Calculated properties

GGA-PBEsol run on YCu6Sb (P4/mmm, #123) (remark: doubtful: the cell is unstable against strain in DFT) finished: elastic tensor component C11 = 102.4 GPa, elastic tensor component C12 = 122.2 GPa, elastic tensor component C13 = 90.97 GPa, elastic tensor component C33 = 156.9 GPa, elastic tensor component C44 = 25.99 GPa
MS-PBEl run on Hf3Ti2In (Cmmm, #65), at 6 GPa finished: average volume per atom = 19.2 Å³ per atom
HSE run on BaRh2P2 (I4/mmm) finished: formation enthalpy = -1.14 eV atom⁻¹
SCAN run on Au2As (Fm-3m) finished: average volume per atom = 19.8 Å³ per atom